{"formula": "LuNaS2", "sg": "R-3m", "case": "As replacing S (As_{S}), 1 in every 14 substituted", "xc": "WC", "remark": "doubtful: it includes the strain energy of another functional's geometry", "ΔE_sub [eV]": 3.54}
{"formula": "wurtzite AlP", "case": "S replacing P (S_{P}), 1 in every 18 substituted", "xc": "PET-MAD-S 1.6 (machine-learned potential)", "ΔE_sub [eV]": -0.74}